First-principles data

PBEsol ΔSCF on r²SCAN+rVV10 geometries predicts that an Al atom (bonded to 3 O, and to O of the surface) of intact adsorbed Al(OMe)3 on hydroxylated α-Al2O3(0001), with 15.3 bridging OH per nm² (coverage 0.73 per nm²) (remark: its lab check passed, but had no case like this) has an Al 2p3/2 binding energy shift relative to the substrate peak of 0.91 eV.